{"formula": "beta-Si3N4", "case": "silicon-site carbon, neutral, 1e20 defects/cm³", "xc": "PBEsol (partly with r2SCAN force constants) + T-matrix and Boltzmann transport", "remark": "the same calculation in r2SCAN missed its lab check; this method makes the pure crystal's conductivity far too high", "mean defect-induced phonon scattering rate at 2 THz [ns⁻¹]": 0.21, "mean defect-induced phonon scattering rate at 3 THz [ns⁻¹]": 1.6, "mean defect-induced phonon scattering rate at 4 THz [ns⁻¹]": 2.9, "mean defect-induced phonon scattering rate at 6 THz [ns⁻¹]": 16, "mean defect-induced phonon scattering rate at 8 THz [ns⁻¹]": 54, "mean defect-induced phonon scattering rate at 12 THz [ns⁻¹]": 85}
{"formula": "ZrBi", "sg": "Cmcm", "case": "r2SCAN structure, axes a < b < c", "xc": "LAK", "a-axis ρ₀λ figure of merit in the constant-mean-free-path approximation [×10⁻¹⁶ Ω m²]": 30.4, "ρλ along the b axis at constant λ [×10⁻¹⁶ Ω m²]": 39.8, "ρ₀λ product along c (constant mean free path approximation) [×10⁻¹⁶ Ω m²]": 24.9, "ρλ product (constant mean free path, from the direction-averaged conductivity) [×10⁻¹⁶ Ω m²]": 30.6}
{"formula": "cubic Sc2O3", "sg": "Ia-3", "case": "interstitial P", "xc": "DD-RSH-CAM", "remark": "the guest may have taken a host atom's site", "nearest-neighbour P–Sc distance, charge state -3 [Å]": 2.28}
{"formula": "ZnSe", "sg": "F-43m", "case": "In_Zn at the (111) CTB, a rotation twin, charge +1", "xc": "r²SCAN", "remark": "not checked against measurements", "dopant segregation energy at the site closest to the fault plane, taken from the side of the polar fault with the lower dopant energy, negative values meaning segregation is favored [eV]": -0.007, "minimum segregation energy over sites near the planar fault, for the side of the polar fault on which the defect has the lower energy, negative if bound to the fault [eV]": -0.008}
{"formula": "bare TiN(100) against amorphous SiO2 terminated by 4.1 OH per nm²", "case": "initial uptake of MoOF4 after the inhibitor aniline (100 Pa; a full layer wherever it stays), precursor at 10 Pa", "xc": "transition-state theory on optB88-vdW//r2SCAN+rVV10 (no better than guessing on published processes)", "remark": "r2SCAN+rVV10 missed its lab check on sticking probabilities; first steps on ideal surfaces, not a film's selectivity; one patch of a glass that a learned potential made; the slab has a lower form; this approach missed its lab check on selectivity; uptake on TiN(100) is rough", "log10 of the uptake rate on TiN(100) over that on SiO2 at 250 °C": -9.3, "log10 of the uptake rate on TiN(100) over that on SiO2 at 400 °C": -7.4, "log10 of the uptake rate on TiN(100) over that on SiO2 at 550 °C": -5.9}
{"formula": "a vacancy of W in amorphous W2C", "case": "mean over sites", "xc": "PBEsol on r2SCAN geometries", "remark": "not checked against measurements; a learned potential made the glass; sites were chosen for an easy hop of the host's atom", "formation energy under W-rich conditions (μ_W set to bulk W) [eV]": 1.47}
{"formula": "aqueous [TiF5(OH)]²⁻", "case": "octahedral, singlet", "xc": "B3LYP-D4/C-PCM with no outer waters", "length of the O–H bond to the most positive H atom [Å]": 0.969, "vibrational zero-point energy [kJ/mol]": 57.3, "number of atoms coordinated to Ti": 6}
{"formula": "pristine Ru(0001)", "case": "bis(ethylcyclopentadienyl)ruthenium adsorbed on a full inhibitor layer of diethyl disulfide (bound by Et2S2 → 2 C2H5S*; 2.5 per nm²), 1.57 nm² cell", "xc": "optB88-vdW//r2SCAN+rVV10", "remark": "not checked against measurements", "molecular ΔE_ads (negative for binding) [eV]": -0.73}
{"formula": "bare C54-TiSi2(001) slab", "case": "reaction HfCl4 → HfCl3* + Cl* at a full inhibitor layer of acetylacetone (enol) (bound by Hacac → C5H7O2* + H*; 2.6 per nm²), less one molecule per cell,, 1.57 nm² cell", "xc": "rev-vdW-DF2//r2SCAN+rVV10", "remark": "not checked against measurements; from a constrained structure, not a true saddle; the slab has a lower form", "ETS relative to the separated reactants [eV]": -2.44, "energy barrier with respect to the adsorbed state [eV]": 0.36, "inhibitor-induced shift in transition-state energy (inhibited minus uninhibited surface, each at its best site) [eV]": 0.78}
{"formula": "aluminum-doped zinc blende Ga0.75Sc0.25N, 8.33 at.% on the cation sublattice", "case": "stress-free, one quasi-random Ga32Sc12Al4N48 cell", "xc": "r2SCAN+rVV10", "remark": "not checked against measurements", "energy above the wurtzite phase [meV per formula unit]": 53.4}
{"formula": "an adlayer of Me-amd on Si-terminated IrSi(011) (axes b < a < c)", "case": "1.57 nm² cell, Me-amd: N,N'-dimethylacetamidinate", "xc": "rev-vdW-DF2", "work function at an adsorbate density of 0.6 nm⁻² [eV]": 3.83, "mean Bader partial charge summed over each adsorbate, at 0.6 adsorbates per square nanometer [e]": -0.83, "work function at an adsorbate density of 1.3 nm⁻² [eV]": 3.08, "mean Bader partial charge summed over each adsorbate, at 1.3 adsorbates per square nanometer [e]": -0.86, "work function at an adsorbate density of 1.9 nm⁻² [eV]": 2.58, "mean Bader partial charge summed over each adsorbate, at 1.9 adsorbates per square nanometer [e]": -0.89}
{"formula": "O vacancy near the interface of SiO2 on Si3N4", "case": "0.2 Å into the amorphous Si3N4 from interface 1, at a site bonded to 2 Si, Fermi level at the VBM of amorphous Si3N4, against O2 molecules", "xc": "r²SCAN", "remark": "one site in one model; the carrier is trapped on other atoms nearby; not checked against measurements", "E^f (q = -1) [eV]": 8.03}